Computed values

[DFT (PBEsol)] DyYN2 (dysprosium yttrium nitride) (P4/mmm, tetragonal): heat of formation = -1.8 eV atom⁻¹
[AM05] ordered ZnSe0.5Te0.5 (P3m1, trigonal): heat of formation = -0.4 eV atom⁻¹
[MACE-MPA-0 (machine-learned potential)] rock-salt magnesium sulfide (Fm-3m, cubic): heat of formation = -1.4 eV atom⁻¹; vs measured: formation enthalpy -346 kJ/mol (298.15 K)
[DFT (PBE)] C11Si (Cm, monoclinic): heat of formation = 0.3 eV atom⁻¹
[DFT (r2SCAN)] AgLiB2C2 (P-3m1, trigonal) (remark: doubtful: it includes the strain energy of another functional's geometry): heat of formation = -0.1 eV atom⁻¹
[SevenNet-l3i5 (machine-learned potential)] RbScRu2O6 (rubidium scandium ruthenium oxide) (P4/mmm, tetragonal): heat of formation = -1.4 eV atom⁻¹
[DFT (PBE)] La2CoIn5Ga5 (I-4m2): heat of formation = -0.3 eV atom⁻¹
[DFT (PBEsol)] SrMn4O8 (R-3m): heat of formation = -2.0 eV atom⁻¹